crystal	space group	system	theory	remark	result
Sr2Ni4GeSi	P-3m1	-	PET-OMat-S (machine-learned potential)	-	compression modulus 75 GPa
magnesium germanium nitride	P2_1/c, #14	-	PBEsol	-	me* 0.25 m_0
AlSnO3	P-31m, #162	(10-10) face, 8.6 Å film	HSE06	-	computed Eg 3.56 eV
ordered Cs0.5Rb1.5KAs	P3m1, #156	germanium substitutional on arsenic (next to 1 Cs, 3 K and 7 Rb), 1 in 8	BLYP+D3(BJ)	doubtful: it includes the strain energy of another functional's geometry	substitution energy E_sub 2.05 eV
Ti5Co4Cu	P4/mmm, #123	(110) face, 6.2 Å film	r2SCAN	doubtful	vacuum work function 4.14 eV
Sr2Ag4GaSn3	C222, #21	sodium substitutional on strontium, 1 in 6	PBEsol	-	density of states within about 0.4 eV of the Fermi energy 0.465 states/eV per atom
Sr2RhCuO6	-	(100) film, about 10 Å thick, with C for the outermost O	LDA	-	max. atomic spin moment ms 0.893 μB
MgIn2Ga2	P4/mbm	(100) surface, 3.6 Å film	PET-MAD-S 1.6 (machine-learned potential)	-	E_surf 0.64 J m-2
Cs2PdS2	Immm, #71	-	mTASK	-	harmonic mean of the directional hole effective masses 1.390 m_0
La6OsI10	P-1, #2	neutral antisite osmium on the iodine sublattice (site 4 of 5), 34-atom cell	PBEsol	-	computed energy gap between occupied and unoccupied states 0.081 eV
Sr3LaFe4O12	Im-3m, #229	neutral carbon interstitial, 40-atom cell	r2SCAN+rVV10	-	density of states within about 0.4 eV of the Fermi energy 0.248 states/eV per atom; electron spin polarization in an energy window around EF -36.23 %; max. atomic spin moment ms 3.683 μB
Cu2CdSiSe3Te	Cm, #8	-	PBEsol	-	computed Eg 0.30 eV
CsCaHF2	P4/mmm, #123	rubidium substitutional on cesium, 1 in 8	HSE06	-	substitution energy E_sub 0.04 eV
Hf3Sb	I-4, #82	(110) face, 15.7 Å film	TM	-	density of states within about 0.2 eV of the Fermi energy 0.866 states/eV per atom
Rb2MnBr4	I4/mmm	Sr substituting for Rb, 1 in 8	vdW-DF-C09	doubtful: it includes the strain energy of another functional's geometry	substitution energy E_sub 0.05 eV
Sc4NbCo5	P4/mmm, #123	(101) face, 12.1 Å film	r2SCAN	-	vacuum work function 3.62 eV
Pt6PdNi8	C2/m, #12	neutral missing nickel atom (site 1 of 3), 30-atom cell	PBEsol	-	density of states within about 0.4 eV of the Fermi energy 1.483 states/eV per atom; electron spin polarization in an energy window around EF -38.45 %; total spin moment per cell 14.84 μB; max. atomic spin moment ms 0.745 μB
Li2YBiTe4	P2/m, #10	magnesium substitutional on bismuth, 1 in 4	HSE06	-	computed largest energy gap near the Fermi level 2.017 eV; computed energy gap between occupied and unoccupied states 0.000 eV
ScRh6As4	P-6m2	Si substituting for As (9-fold site), 1 in 12	OFR2	doubtful: it includes the strain energy of another functional's geometry	substitution energy E_sub -1.17 eV
ordered Hf0.75Ti0.25S1.25Se0.75	Cm, #8	phosphorus substitutional on selenium (next to 2 Hf and 1 Ti), 1 in 9	r2SCAN+D3(BJ)	-	a-axis length 12.51 Å; cell parameter along the b axis 7.224 Å; c lattice constant 5.929 Å; average distance from the dopant site to its 3 nearest neighbors 2.498 Å; change in average atomic volume -1.415 %
NbIr4Al5	P4/mmm	(110) surface, 6.3 Å film	r2SCAN	-	E_surf 2.18 J m-2
Ti4Nb2CN5	C2/m, #12	chlorine substitutional on nitrogen (site 3 of 3), 1 in 15	vdW-DF-C09	-	density of states within about 0.4 eV of the Fermi energy 0.414 states/eV per atom
InAl2As3	Pmn2_1, #31	lead substitutional on indium, 1 in 4	r2SCAN	-	a-axis length 4.111 Å; cell parameter along the b axis 12.53 Å; c lattice constant 5.822 Å; average distance from the dopant site to its 4 nearest neighbors 2.779 Å; change in average atomic volume 1.655 %
Pt6Pd2Cu	P-6m2	Ga substituting for Pt (next to 3 Cu and 9 Pt), 16.7% Ga	r2SCAN+SOC	-	density of states within about 0.4 eV of the Fermi energy 0.975 states/eV per atom